r2SCAN meta-GGA predicts that an O atom (bonded to 1 In, 1 Ga and 1 Zn; 2.89 Å from the defect) at interstitial H (charge +1; as a hydroxyl; nearest metals Zn at 2.4 Å, Ga at 2.5 Å, Ga at 2.6 Å, In at 2.8 Å and In at 3.0 Å) in low-density non-crystalline InGaZnO4 (mass density 4.75 g/cm³) (remark: such values missed their lab check; a learned potential made the glass; includes a lasting rearrangement of the glass) has a ¹⁷O quadrupole coupling C_Q (eQV_zz/h) of 5.69 MHz and an asymmetry ηQ of the quadrupole coupling tensor of 0.32.